Computed values

[HSE12s] triclinic Pb5Sn2S7 (P-1), (010)-oriented surface, 13.0 Å film: calculated energy band gap = 1.27 eV
[HSE06] CuInSn, thin film exposing the (101) face, about 11 Å thick ({111} on the underlying cubic axes), with Au for the outermost In: calculated energy band gap = 0.00 eV
[HSE06] pyrite LiO2 (remark: doubtful: the cells may be in different spin or electronic states, so their differences needn't come from the stated change): calculated energy band gap = 0.00 eV
[r2SCAN] tetragonal In2SnS (I-42d), (110)-oriented surface, 8.8 Å film: calculated energy band gap = 0.94 eV
[r2SCAN+D3(BJ)] monoclinic HfZrS2Se2 (C2/m), two-dimensional structure, 5 layers: calculated energy band gap = 0.99 eV
[PBEsol] tetragonal Ti4Zr2Co5Rh (I4/mmm): calculated energy band gap = 0.00 eV
[HSE12] rhombohedral La2PtAl (R3m), (11-20)-oriented surface, 9.1 Å film: calculated energy band gap = 0.00 eV
[evGW@r2SCAN] Ga8Te5Se2S (Pm): calculated energy band gap = 1.48 eV
[PBEsol+DMFT] Hf3Ru2Pd, thin film exposing the (101) face, about 12 Å thick ({310} on the underlying cubic axes): calculated energy band gap = 0.00 eV
[HSE06] tetragonal HfTi2Al2 (P4/mbm), (100)-oriented surface, 11.1 Å film: calculated energy band gap = 0.00 eV
[PBEsol] monoclinic Ga5N3As2 (C2): calculated energy band gap = 0.52 eV
[HISS] cubic Bi5Se8 (F-43m), (001)-oriented surface, 6.0 Å film: calculated energy band gap = 0.00 eV
[PBEsol] tetragonal CaRhNiSi2 (I-4m2), (100)-oriented surface, 7.9 Å film: calculated energy band gap = 0.00 eV
[HSE06] orthorhombic Sc3GeS2 (Immm), (001)-oriented surface, 22.3 Å film: calculated energy band gap = 0.00 eV
[HSE12s] imiterite (Ag2HgS2) (P21/c), (010) surface, 7.9 Å film: calculated energy band gap = 1.72 eV
[HSEsol] trigonal InGaTe2 (P3m1), two-dimensional structure, 2 layers: calculated energy band gap = 1.49 eV
[PBEsol] orthorhombic Sr2PdO3 (Immm): calculated energy band gap = 0.17 eV
[HSE06] tetragonal ScAgTe2 (P-42_1m), (001)-oriented surface, 9.1 Å film: calculated energy band gap = 1.97 eV
[r2SCAN] orthorhombic NbW4Mo (Cmm2), (100)-oriented surface, 9.5 Å film: calculated energy band gap = 0.00 eV
[r2SCAN+D3(BJ)] rhombohedral TaSe2 (R-3m), two-dimensional structure, 4 layers: calculated energy band gap = 0.00 eV [expt.: bulk TaSe2 (2H, P63/mmc): band gap 0 eV (a metal, no gap)]
[HSE06] orthorhombic Cd2HgTe3 (Pmn2_1), (100)-oriented surface, 9.2 Å film: calculated energy band gap = 1.81 eV
[r2SCAN] triclinic Ni2Cu13 (P-1): calculated energy band gap = 0.00 eV
[HSE06] trigonal CaPdSeO6 (P312), (11-20)-oriented surface, 10.0 Å film: calculated energy band gap = 2.02 eV
[HSE06] orthorhombic Sr2Au2Bi (Cmmm), (110)-oriented surface, 13.5 Å film: calculated energy band gap = 0.00 eV